First-principles data

compound & space group & system & expt. & theory & remark & result \\
\hline
Au5Ag6Ga & Immm & - & - & MACE-MPA-0 (machine-learned potential) & - & mean atomic volume 17.9 Å³/atom \\
Sc$_{5}$ZrIn$_{4}$ & P4/mmm & (101) surface, film thickness 9.7 Å & - & DFT (r2SCAN) & - & surface energy γ 1.39 J/m2 \\
Pd5Sn & - & (110) film, about 9 Å thick ({111} on the underlying cubic axes), with Pt for the outermost Pd & - & HSEsol & - & vacuum work function 5.50 eV \\
Mg$_{5}$ZnO$_{6}$ & P4/mmm & Ag-on-Zn substitution (AgZn), 1 in every 4 substituted & - & hybrid DFT (HSE06) & - & calculated widest DOS gap near the Fermi level E$_{F}$ 2.825 eV; calculated E$_{gap}$ (HOMO-LUMO) 0.000 eV \\
SrHgPb & P6$_{3}$mc & (11-20) surface, film thickness 10.0 Å & - & DFT (r2SCAN) & - & ionization potential (IP) 3.41 eV \\
Ni3Pb & Pm-3m & - & - & r²SCAN+rVV10 & doubtful: the average over energy may be far from the value at the Fermi level itself, and can even change the other way & DOS near E$_{F}$ (about ±0.4 eV) 0.825 states/eV per atom \\
PtPS & P2$_{1}$3 & - & - & r²SCAN+D3(BJ) & - & mean atomic volume 16.4 Å³/atom \\
Bi$_{5}$SbSe$_{3}$Te$_{6}$ & Cm & - & - & PET-OMAD-S+D3(BJ) (machine-learned potential) & - & lowest zone-center optical phonon frequency (negative if imaginary) 28.86 1/cm \\
ScCoGa$_{3}$ & Pm-3m & neutral Co vacancy (VCo), periodic cell with 30 atoms & - & hybrid DFT (HSE06) & - & DOS near E$_{F}$ (about ±0.4 eV) 0.337 states/eV per atom \\
WCoGe$_{2}$Si$_{2}$ & P4/mmm & neutral Ge vacancy (VGe), 24-atom supercell, referenced to the pure elements & - & DFT (r2SCAN) & - & ΔE$_{f}$ -1.01 eV \\
monoclinic InSSb$_3$SeTe$_4$ & No. 6 & - & - & rev-vdW-DF2 & - & mixing energy relative to InSb$_{3}$S$_{2}$Te$_{4}$ and InSb$_{3}$Se$_{2}$Te$_{4}$ in the Pm structure 1.662 meV/atom \\
Mg4ZrNb3N8 & R-3m & - & - & optB88-vdW & - & DOS near E$_{F}$ (about ±0.4 eV) 0.289 states/eV per atom \\
Ga$_{2}$Al$_{5}$N$_{7}$ & Imm2 & As-on-N substitution (AsN) (site 1 of 4), 7.14% As-doped & - & hybrid DFT (HSE06) & - & calculated widest DOS gap near the Fermi level E$_{F}$ 2.365 eV; calculated E$_{gap}$ (HOMO-LUMO) 2.365 eV \\
C14 Be$_{2}$W & - & Zr-on-W substitution (ZrW), 1 in every 12 substituted & - & DFT (r2SCAN) & - & substitutional energy 1.42 eV \\
LaPd4Ge2 & P42/mnm & Sn substituting for Ge, 1 in 8 & - & DFT-PBEsol & - & substitutional energy 0.38 eV \\
Ir3CuAl4 & P4/mmm & neutral Ir vacancy (site 1 of 2), 32-atom cell, from the pure elements & - & SOGGA & doubtful: it includes the strain energy of another functional's geometry & ΔE$_{f}$ 1.97 eV \\
YCu$_{3}$Ga$_{2}$ & P6$_{3}$/mmc & (10-10) surface, film thickness 7.1 Å & - & DFT (LDA) & - & DOS near E$_{F}$ (about ±0.2 eV) 0.443 states/eV per atom \\
W3Mo3Pt2 & P-4m2 & neutral Pt vacancy (next to 8 Mo and 4 W), 32-atom cell & - & DFT (r2SCAN) & - & mean outward displacement of first-shell atoms from the defect site -0.044 angstrom; max. displacement of host atoms 0.069 angstrom \\
SrNi$_{4}$In$_{2}$ & I4/mcm & Sn-on-In substitution (SnIn), 1 in every 8 substituted & - & HSEsol & - & DOS near E$_{F}$ (about ±0.4 eV) 0.538 states/eV per atom \\
As2S2Se & P21/c & sheet, 1 layer & bulk As2S2Se (amorphous): optical gap 1.79 eV (298 K, photon energy where absorption coefficient is about 8 cm-1, optical transmission) & r²SCAN+D3(BJ) & - & calculated electronic band gap 2.34 eV \\
Cd$_{11}$CuZn$_{2}$S$_{2}$Te$_{12}$ & P1 & - & - & DFT (r2SCAN) & - & cell parameter a 7.764 angstrom; b-axis length 8.876 angstrom; unit cell dimension c 14.28 angstrom \\
Ti$_{3}$Pd$_{2}$ & P4/mmm & - & - & DFT-PBEsol & - & incompressibility 160 GPa \\
ordered Hf$_{0.2}$Zr$_{0.8}$C & C2/m & Ta-on-Zr substitution (TaZr) (site 1 of 2), 1 in every 12 substituted & - & DFT (r2SCAN) & - & cell parameter a 5.729 angstrom; b-axis length 3.308 angstrom; unit cell dimension c 13.64 angstrom; mean dopant–neighbour distance over the 6 closest atoms 2.278 angstrom; volumetric strain based on volume per atom -1.191 % \\
CoPSe & P2$_{1}$/c & (100) surface, film thickness 16.6 Å & - & DFT (LDA) & - & calculated electronic band gap 0.20 eV \\
rock salt SnSe & Fm-3m & Lu-on-Sn substitution (LuSn), 1 in every 16 substituted & - & DFT-PBEsol & - & calculated E$_{gap}$ (HOMO-LUMO) 0.000 eV \\
CsBe2I5 & C2 & S substituting for I (site 1 of 3), 1 in 20 & - & RS-DDH & - & calculated widest DOS gap near the Fermi level E$_{F}$ 3.795 eV; calculated E$_{gap}$ (HOMO-LUMO) 2.296 eV; M$_{tot}$ per cell 1 μB; largest atomic spin magnetic moment 0.460 μB \\
Mn3Sn & - & (10-10) film, about 9 Å thick & - & DFT-PBEsol & doubtful & net magnetic moment μ 0.79 Bohr magnetons per atom \\
SnGe6Si & I-4 & - & - & DFT-PBEsol & - & median optical transition energy 2.495 eV \\
quadruple perovskite CaPd$_{3}$V$_{4}$O$_{12}$ & - & Ga-on-vanadium substitution (Ga$_{\mathrm{V}}$), 1 in every 8 substituted & - & HSEsol & - & M$_{tot}$ per cell 6 μB; largest atomic spin magnetic moment 0.863 μB \\
Cr2CoB2 & P4/mbm & (101) surface, 6.5 Å film & - & DFT (r2SCAN) & - & average nearest-neighbor distance 1.989 angstrom; height difference between the highest and lowest nuclei in the film 6.042 angstrom; separation of the closest pair of atoms 1.738 angstrom \\
In$_{2}$AlGa$_{2}$P$_{3}$S$_{3}$ & Pmm2 & - & - & DFT (r2SCAN) & - & density 3.803 g/cm^3; average nearest-neighbor distance 2.349 angstrom; cell parameter a 3.902 angstrom; b-axis length 11.93 angstrom; unit cell dimension c 5.489 angstrom; average distance between Ga and its 4 nearest neighbours 2.353 angstrom \\
Ca$_{2}$MoN$_{3}$ & P-1 & - & - & DFT-PBEsol & - & directionally averaged hole effective mass (harmonic mean) 1.438 m_0; isotropic shear modulus μ (Hill approximation) 41.01 GPa; Hill Young's modulus E$_{H}$ 107.9 GPa; VRH Poisson's ratio 0.316; longitudinal sound velocity v$_{l}$ (polycrystalline) 6.096 km/s \\